Formula; Space group; Method; Hole effective mass m_h* harmonically averaged over directions [mₑ]; G_VRH [GPa]; E_Hill [GPa]; Maximum zone-centre vibrational frequency of the computational cell [cm-1]; Voigt-Reuss-Hill Poisson ratio ν_VRH; Speed of sound (longitudinal, polycrystalline) [km s⁻¹]
LiSrP; Pnma, no. 62; PBEsol; 0.363; 31.84; 77.55; 379.2; 0.218; 5.167